DFT results

monoclinic Sn₅GeSe₆ (No. 12), neutral Se vacancy defect (site 1 of 2), 36-atom supercell, referenced to the pure elements by HSE06 hybrid DFT (remark: doubtful: it includes the strain energy of another functional's geometry) => formation energy 1.95 eV
trigonal Y₃Pt₂Au₃ (No. 157), neutral Pt on the Au site, 24-atom supercell, referenced to the pure elements by r2SCAN+SOC (remark: doubtful: it includes the strain energy of another functional's geometry) => formation energy -0.30 eV
La5Si2Te (Fmmm), neutral La vacancy (site 2 of 3), 32-atom cell, from the pure elements by HSE06 hybrid DFT (remark: doubtful: it includes the strain energy of another functional's geometry) => formation energy 1.05 eV
monoclinic Au₃Cu₈ (No. 12), neutral Au vacancy defect (next to 12 Cu), 33-atom host supercell, Au-rich regime by PET-OMAD-S (machine-learned potential) => formation energy 1.61 eV
chalcopyrite CuTlS₂, neutral S vacancy defect, 32-atom supercell, referenced to the pure elements by HSE06 hybrid DFT (remark: doubtful: it includes the strain energy of another functional's geometry) => formation energy 1.14 eV
tetragonal ScHfZr₂ (No. 123), neutral Sc vacancy defect, 32-atom supercell, referenced to the pure elements by r2SCAN meta-GGA => formation energy 2.47 eV
SrIr2Si2 (I4/mmm), neutral Ir vacancy, 25-atom cell, from the pure elements by r2SCAN meta-GGA => formation energy 2.50 eV
LaNiCu11 (P-1), neutral Cu vacancy (next to 8 Cu and 2 Ni), 26-atom cell, from the pure elements by DFT (PBEsol) => formation energy 1.30 eV
orthorhombic B₃N₂P (No. 21), neutral N on the P site, 24-atom supercell, referenced to the pure elements by SCAN+rVV10 (remark: doubtful: it includes the strain energy of another functional's geometry) => formation energy -2.61 eV
trigonal SnGeSSe₃ (No. 156), neutral Se vacancy defect (site 1 of 6), 36-atom supercell, referenced to the pure elements by MS-PBEl (remark: doubtful: it includes the strain energy of another functional's geometry) => formation energy 1.05 eV
trigonal Sn₆GeSi₅ (No. 156), neutral Sn vacancy defect (site 5 of 6), 36-atom supercell, referenced to the pure elements by MACE-MPA-0 (machine-learned potential) => formation energy 2.47 eV
monoclinic HfZr₂N₂O₃ (No. 8), neutral N vacancy defect (site 3 of 4), 32-atom supercell, referenced to the pure elements by r2SCAN meta-GGA => formation energy 4.74 eV
Zr3PdZn8 (Cm), neutral Zn vacancy (site 1 of 4), 36-atom cell, from the pure elements by DFT-LDA (remark: doubtful: it includes the strain energy of another functional's geometry) => formation energy 1.59 eV
Y2GaSi2 (P4/mbm), neutral H interstitial, 30-atom cell, from the pure elements by r2SCAN+SOC (remark: doubtful: it includes the strain energy of another functional's geometry) => formation energy 0.28 eV
monoclinic Ba₃Au₂Ge₄ (No. 12), neutral Ge on the Au site, 27-atom supercell, referenced to the pure elements by DFT-LDA (remark: doubtful: it includes the strain energy of another functional's geometry) => formation energy 0.19 eV
cubic CaAuAgIn (No. 216), neutral Ca vacancy defect, 32-atom supercell, referenced to the pure elements by r2SCAN meta-GGA (remark: doubtful) => formation energy 0.73 eV
rhombohedral La₃SO₃ (No. 148), neutral S vacancy defect, 28-atom supercell, referenced to the pure elements by DFT (PBEsol) => formation energy 4.91 eV
monoclinic Nb₄WSe₁₀ (No. 8), neutral Se vacancy defect (site 3 of 10), 45-atom supercell, referenced to the pure elements by rVV10 (remark: doubtful: it relaxed to a cell whose proportions differ from the given one's by over 8%) => formation energy 3.37 eV
rhombohedral Ti₃InS₆ (No. 148), neutral Ti vacancy defect (site 1 of 2), 40-atom supercell, referenced to the pure elements by r2SCAN+D3(BJ) (remark: doubtful: it relaxed to a cell whose proportions differ from the given one's by over 8%) => formation energy 4.60 eV
YTiNO2 (I212121), neutral Ti vacancy, 40-atom cell, from the pure elements by DFT-LDA (remark: doubtful: it includes the strain energy of another functional's geometry) => formation energy 8.37 eV
tetragonal Hf₂AgZn₂ (No. 127), neutral N in an interstitial position, 30-atom supercell, referenced to the pure elements by r2SCAN meta-GGA (remark: doubtful) => formation energy -2.03 eV
CoPtSe₄, neutral Co vacancy defect in a sheet, 36-atom supercell, referenced to the pure elements by r2SCAN+rVV10 => formation energy 2.24 eV
tetragonal MnFe₂Co₂Ni₇ (No. 115), neutral C in an interstitial position, 48-atom supercell, referenced to the pure elements by DFT (PBEsol) => formation energy 0.26 eV
trigonal SnPt₃Se₈ (No. 164), neutral Se vacancy defect (site 1 of 4), 36-atom supercell, referenced to the pure elements by HSE06+D3(BJ) (remark: doubtful: it includes the strain energy of another functional's geometry) => formation energy 2.54 eV
MgSc2RuC (P4/mmm), neutral Sc vacancy, 30-atom cell, from the pure elements by r2SCAN meta-GGA => formation energy 3.03 eV
tetragonal V₄Co₅Sb₅ (No. 82), neutral Co vacancy defect (7-fold site), 28-atom supercell, referenced to the pure elements by r2SCAN meta-GGA => formation energy 1.67 eV
trigonal Mo₃VS₅Se₃ (No. 156), neutral Mo vacancy defect (site 1 of 3), 36-atom supercell, referenced to the pure elements by HSE06+D3(BJ) (remark: doubtful: it includes the strain energy of another functional's geometry) => formation energy 6.97 eV
trigonal K₂Pb₂AsSb (No. 156), neutral Sb vacancy defect, 24-atom supercell, referenced to the pure elements by HSE06 hybrid DFT (remark: doubtful: it includes the strain energy of another functional's geometry) => formation energy 1.79 eV
cubic YRuZn₄ (No. 216), neutral Y vacancy defect, 24-atom supercell, referenced to the pure elements by DFT (PBEsol) => formation energy 4.50 eV
Si4CGe3 (Pmm2), neutral Si vacancy (next to 4 Ge), 32-atom cell, from the pure elements by MS0 (remark: doubtful: it includes the strain energy of another functional's geometry) => formation energy 2.42 eV
cubic HfZr₃CN₃ (No. 221), neutral N vacancy defect, 32-atom supercell, referenced to the pure elements by vdW-DF-C09 (remark: doubtful: it includes the strain energy of another functional's geometry) => formation energy 4.41 eV
SnSiGe2 (C222), neutral Sn vacancy (site 2 of 2), 24-atom cell, from the pure elements by SCAN+rVV10 (remark: doubtful: it includes the strain energy of another functional's geometry) => formation energy 2.88 eV